First-principles data

| formula | space group | method | shear modulus [GPa] | Young's modulus [GPa] | Poisson ratio | density [g/cm³] | hydrostatic bulk modulus [GPa] | universal anisotropy index | experiment |
|---|---|---|---|---|---|---|---|---|---|
| PuOsB4 | Cmmm | r²SCAN | 202 | 475 | 0.18 | 12.8 | 244 | 0.06 | - |
| AgMn2Te4 | Fd-3m | r²SCAN+rVV10 | 11.2 | 31.5 | 0.40 | 6.33 | 52.9 | 0.57 | - |
| Y2AsO | Pmmn | r²SCAN | 50.9 | 129 | 0.27 | 5.32 | 89.9 | 0.61 | - |
| silver tetraiodomercurate(II) | P-42m | r²SCAN+rVV10 | 5.0 | 13.8 | 0.38 | 5.98 | 19.4 | 1.6 | Ag2HgI4 (α (tetragonal)): density 6.02 g/cm³ |